BaThSb2 (R-3m), (10-10) surface, 9.3 Å film; MACE-MPA-0 (machine-learned potential) (remark: doubtful: the cells may differ in a second way, such as a distortion that only some of them made, so their differences needn't come from the stated change); specific surface energy: 0.9 J/m²
TiV2 (I4/mmm), (110) surface, 10.7 Å film; MEAM (force field); specific surface energy: 2.8 J/m²
Ba3MnN3 (P63/m), (0001) surface, 13.6 Å film; r²SCAN+rVV10 (remark: doubtful: it includes the strain energy of another functional's geometry); specific surface energy: 0.6 J/m²
Co₃Si (cobalt silicide) (I4/mmm), (100) face, t_film = 5.3 Å; DFT-r2SCAN (remark: doubtful: it includes the strain energy of another functional's geometry); specific surface energy: 2.2 J/m²
(110) intermetallic Fe₂PtAu surface (P4/mmm), t_film = 5.7 Å; rMS-RPBEl (remark: doubtful: it includes the strain energy of another functional's geometry); specific surface energy: 1.8 J/m²
(110) intermetallic Ti₄FePd₃ surface (P4/mmm), t_film = 8.0 Å; DFT-HSE06 (remark: doubtful: it includes the strain energy of another functional's geometry); specific surface energy: 1.9 J/m²
(001) intermetallic Pt₂AuAg₈ surface (C2/m), t_film = 6.1 Å; HSEsol (remark: doubtful: it includes the strain energy of another functional's geometry); specific surface energy: 1.5 J/m²
NbRuP (niobium ruthenium phosphide) (Pnma), (001) face, t_film = 14.3 Å; DFT (LDA) (remark: doubtful: it includes the strain energy of another functional's geometry); specific surface energy: 3.2 J/m²
TlHBr2 (I4/mcm), (100) surface, 14.7 Å film; DFT-HSE06 (remark: doubtful: the reference from which the result counts may be unsound); specific surface energy: 0.0 J/m²
(101) intermetallic Y₅PtZn₄ surface (P4/mmm), t_film = 3.5 Å; HSEsol (remark: doubtful: it includes the strain energy of another functional's geometry); specific surface energy: 1.4 J/m²
Ca₃Pt₄Si₂ (calcium platinum silicide) (C2/m), (010) face, t_film = 6.4 Å; rMS-RPBEl (remark: doubtful: it includes the strain energy of another functional's geometry); specific surface energy: 1.1 J/m²
(112̄0) BaLaNO surface (R3m), t_film = 11.3 Å; DFT-HSE06; specific surface energy: 0.8 J/m²